According to BLYP+D3, Ge replacing Si in MgInSiN<sub>3</sub> (space group Cc) (1 in 8) (remark: doubtful: it includes the strain energy of another functional's geometry) has a substitution energy of 2.77 eV.